| formula | symmetry | functional | result |
|---|---|---|---|
| BeCdTe3Zn | Cc | SevenNet-0 (machine-learned potential) | shear modulus (Hill average) 13.31 GPa; Young's modulus (Hill average) 36.21 GPa; highest zone-centre vibration of the computed cell 419.7 cm⁻¹; energy of mixing from BeCd2Te3 and BeZn2Te3 in the Cc structure 1.651 meV/atom; Poisson's ratio (Hill average) 0.360; longitudinal speed of sound in a polycrystal 3.346 km/s |
| Al5NbTi2 | Pmm2 | MACE-MPA-0 (machine-learned potential) | shear modulus (Hill average) 73.65 GPa; Young's modulus (Hill average) 187.1 GPa; Poisson's ratio (Hill average) 0.270; longitudinal speed of sound in a polycrystal 7.483 km/s; transverse speed of sound in a polycrystal 4.198 km/s; elastic Debye temperature 551.2 K |